amorphous InGaZnO4, Ga atom (with a share of the trapped electrons; neighbours O at 1.96, 2.04, 2.10 and 2.20 Å; nearest metal In at 2.74 Å; 3.24 Å from the defect) at interstitial H (charge -1; as a hydroxyl; nearest metals Ga at 2.5 Å, Ga at 2.7 Å, In at 2.8 Å, Ga at 3.2 Å and Zn at 3.2 Å) | DFT (r2SCAN) (remark: not checked against measurements; a learned potential made the glass; it may ionize in a larger cell; metals trap two of the electrons, and in HSE06 such forms are almost never as stable as charge +1; includes a lasting rearrangement of the glass; without the cell's charged background, about 0.2 eV higher per unit of positive charge; with the core hole its sign may differ) | initial-state Ga 1s binding-energy shift (relative to its element's mean in the defect-free film) 0.40 eV | initial-state Ga 1s binding-energy shift (relative to the same atom without the defect) -0.09 eV